Calculated properties

Within r2SCAN+rVV10, the (10-11) surface plane of Y2O2(CN2) [P-3m1] is found to have an ionisation energy I at the semilocal level of 5.88 eV and an electron affinity (semilocal DFT) of 1.62 eV.
The (0001) surface of InTaSe2 [P-6m2] was studied in RPBE, where its DFT (RPBE) adsorption energy for O* equals 0.20 eV, its energy of adsorption of CO (GGA-RPBE) equals -0.01 eV and its DFT-RPBE adsorption energy of atomic oxygen minus that of CO equals 0.22 eV.